At the DFT-HSE06 level, La-site Zn in A-type La2O3 (charge 0, spin 1/2, about Cs symmetry, nucleus: Zn with 4 O at 2.00 to 2.11 Å, part of the defect, 3.33 Å from the atom with the most spin) (remark: a lower, rearranged state exists; the isotropic part lacks core polarization) shows an isotropic part of the zinc-67 hyperfine coupling of -2.32 MHz and a b(⁶⁷Zn) (hyperfine convention A∥ = a + 2b) of 0.08 MHz.